Computed values

[scalar-relativistic LDA] isolated neutral Pt–Pb atom pair, lowest electronic state found, spin-unrestricted (remark: unlike r2SCAN's): net unpaired electron count at an internuclear distance of 0.5 Å = 2, net unpaired electron count at an internuclear distance of 1.5 Å = 0.00
[scalar-relativistic r²SCAN] isolated neutral Si–Hf atom pair, lowest electronic state found, spin-unrestricted (remark: spin-contaminated, so the true ground state's may differ): net unpaired electron count at an internuclear distance of 1.4 Å = 0.00, net unpaired electron count at an internuclear distance of 1.5 Å = 0.00, net unpaired electron count at an internuclear distance of 1.8 Å = 0.00, net unpaired electron count at an internuclear distance of 2 Å = 0.00
[scalar-relativistic r²SCAN] an isolated pair of neutral Co and W atoms, lowest electronic state found, spin-unrestricted: net unpaired electron count at an internuclear distance of 0.3 Å = 3, net unpaired electron count at an internuclear distance of 0.35 Å = 3, net unpaired electron count at an internuclear distance of 0.4 Å = 1, net unpaired electron count at an internuclear distance of 0.45 Å = 3, net unpaired electron count at an internuclear distance of 0.5 Å = 3, net unpaired electron count at an internuclear distance of 0.6 Å = 5
[scalar-relativistic CCSD(T)] an isolated pair of neutral Na and Br atoms, lowest electronic state found, spin-unrestricted (remark: unlike r2SCAN's): net unpaired electron count at an internuclear distance of 0.3 Å = 0.00